| Compound | Symmetry | System | Theory | Remark | Result |
|---|---|---|---|---|---|
| PbCa2Br6 | - | S_Br (next to 1 Ca and 2 Pb) in a sheet, 1-in-18 replacement | HSE06 | - | ionization energy 7.19 eV |
| GaNi2GeO6 | R3, rhombohedral | Fe_Ga, 1-in-4 replacement | HSE06 | doubtful: it includes the strain energy of another functional's geometry | substitution energy 0.22 eV |
| Pt2ZnSi2 | C2/m | (110) surface, 8.2 Å film | HSE06 | - | work function 4.87 eV |
| Bi2Sb2S2Te3Se | Cm, monoclinic | - | rev-vdW-DF2 | - | hole mass (harmonic mean over directions) 0.301 m_e; energy of mixing from BiSbSTe2 and BiSbSSe2 in the Cm structure 12.31 meV/atom |